Calculations on a surface Ru atom (bonded to 9 Ru, and to Ti of the adsorbate; level with the adsorbate-free surface's top heavy atom) beside the adsorbed product of the step Ti(NMe2)4 → Ti(NMe2)3* + NMe2* on clean Ru(0001) surface (coverage 0.99 per nm²) with r2SCAN ΔSCF on r2SCAN+rVV10 geometries (remark: its lab check passed, but had no case like this; the product may have lower forms) yield a Ru 3d5/2 BE (vs. EF, one-point calibration to experiment) of 279.57 eV, a Ru 3d5/2 binding energy shift relative to the substrate peak of -0.42 eV, an initial-state part of BE(Ru 3d5/2) − BE(substrate Ru 3d5/2) of -0.44 eV and a final-state contribution to the Ru 3d5/2 core-level shift relative to the substrate peak of 0.02 eV.